Computed values

## LiMg2Fe3O4(BO3)2 (space group Pbam), (010) surface
r2SCAN+U results
γ_surf: 1.74 J/m2

## SrCeBiAuO₆ (space group Pm)
DFT-PBEsol results
bulk modulus B0: 100 GPa

## Ca₅Ge₂S (space group Cmcm)
HSE06 with spin-orbit coupling results
HSE06 band gap including spin–orbit coupling: 0.00 eV
E_inv (HSE06, negative for inverted bands): -0.25 eV

## Cs₁₂TiPb₅Sn₃S₄ (space group P1), start: r²SCAN
GW (G0W0@r2SCAN) results
calculated band gap: 1.74 eV

## Ga₂Ge₇ (space group P3̄m1)
DFT (r2SCAN) results
atomic volume: 22.1 A^3/atom

## Zn3Fe2Al4Te12 (space group P1)
r2SCAN+rVV10 results
E_form: -0.40 eV atom⁻¹

## K2CoO3 (space group C2/m)
hybrid DFT (HSE06) results
calculated band gap: 3.04 eV

## V₄MnFe₂ (space group P4/mmm)
DFT (r2SCAN) results
E_form: -0.11 eV atom⁻¹

## CaPb₂ (space group R3̄m)
r2SCAN+rVV10 results
net magnetization: 0.00 μB/atom

## GaSiO₂ (space group P1)
DFT (r2SCAN) results
atomic volume: 16.0 A^3/atom

## Mn₂Be (space group I4/mcm), double counting: fixed, bands: pbesol, kelvin: 600
PBEsol+DMFT at 600 K with a fixed double counting, paramagnetic results
DMFT bandgap Eg in the PM phase: 0.0 eV
DMFT mass enhancement: 1.56
DMFT electronic specific heat coefficient per formula unit: 10.6 mJ/(mol K²)
largest screened local moment along one axis from paramagnetic DMFT: 0.44 μB
largest DMFT instantaneous on-site magnetic moment (z component): 2.04 μB

## Co₄Ga (space group R3̄m)
DFT (r2SCAN) results
largest site-resolved magnetic moment: 2.16 μB
volume magnetization μ0M: 1.43 T
unsigned degree of spin polarisation at EF: 66 %
ferromagnetic stabilization energy relative to the lowest competing magnetic order: 70 meV per magnetic atom

## Cs₆Te₂S (space group I4/mmm)
r2SCAN+rVV10 results
bulk modulus B0: 13 GPa

## ferrous sulfide (FeS) (space group Cmc2₁), start: r²SCAN
DFT (r2SCAN) results
energy gap Eg of the r²SCAN calculation used as input to G₀W₀: 0.76 eV

## Y₅B₂ (space group P6̄m2)
DFT (r2SCAN) results
remark: the magnetic order is undecided
largest site-resolved magnetic moment: 0.38 μB
volume magnetization μ0M: 0.02 T
unsigned degree of spin polarisation at EF: 9 %
ferromagnetic stabilization energy relative to the lowest competing magnetic order: -5 meV per magnetic atom

## HfTi₂Cr₃Ge₃ (space group Pnma)
DFT (r2SCAN) results
atomic volume: 15.7 A^3/atom

## NaLaTc2O6 (space group Pmc21), (011) surface
DFT (r2SCAN) results
remark: may be polar
γ_surf: 1.33 J/m2

## MnTcO₃ (space group R32), transition: Néel
HSE06 fit to orders results
molecular-field Néel point (HSE06 fit to ordered spin states): 530 K
HSE06 Weiss constant from a fit to ordered spin states: -731 K
HSE06 spin-wave bandwidth from exchange constants fitted to magnetic orderings: 106 meV
spin-wave speed c from a spin model fitted to HSE06 energies of magnetic orderings: 13.0 km s⁻¹

## SrZr₃CS₅ (space group Pbam)
DFT (r2SCAN) results
calculated band gap: 0.00 eV

## hafnium(IV) carbonate (Hf(CO₃)₂) (space group P6₃/mmc)
r2SCAN+rVV10 results
calculated Eg (direct): 2.87 eV

## ReBr2Cl2 (space group Cmmm)
r2SCAN+rVV10 results
net magnetization: 0.00 μB/atom

## Mg₂Cd₂TlBiAs₄ (space group P2/m)
a learned potential, on a structure that the potential relaxed and DFT didn't results
volume after relaxation with a machine-learning interatomic potential instead of DFT: 24.48 A^3/atom
MLIP formation energy (MLIP-relaxed structure, no DFT relaxation): -0.228 eV atom⁻¹
energy relative to competing phases from a machine-learning potential, on a geometry optimized with the potential but not with DFT: 93 meV/atom

## Cu₃ZrO₄ (space group P1)
DFT (r2SCAN) results
net magnetization: 0.03 μB/atom

## Cs₃AgO (space group Pm3̄m)
DFT (r2SCAN) results
E_form: -0.60 eV atom⁻¹

## ScNbO₃ (space group Pca2₁)
DFT (r2SCAN) results
density: 5.21 g/cm³
energy relative to the most stable decomposition products: 20 meV/atom
E_coh per atom: 7.03 eV atom⁻¹

## ZrIrAs (space group Pnma)
r2SCAN+rVV10 results
bulk modulus B0: 213 GPa

## FeSc2TaS6 (space group P-31m)
r2SCAN+rVV10 results
density: 4.43 g/cm³
energy relative to the most stable decomposition products: 65 meV/atom
E_coh per atom: 5.54 eV atom⁻¹
DOS at the Fermi level: 0.26 per eV per atom

## trigonal GST-225, start: HSE06
G0W0@HSE06 with spin-orbit coupling results
G0W0 class margin: 0.35 eV
signed inversion gap at the G0W0 level (negative when bands are inverted): 0.35 eV

## ZnHfMoO₆ (space group P312)
DFT (r2SCAN) results
E_form: -2.46 eV atom⁻¹

## NbV2S (space group Cmcm)
DFT (r2SCAN) results
net magnetization: 0.00 μB/atom

## beta-calcium tetraborate
hybrid DFT (HSE06) results
calculated band gap: 8.59 eV

## Mg₂Cr₂S₅ (space group C2/m)
r2SCAN+rVV10 results
calculated Eg (direct): 1.96 eV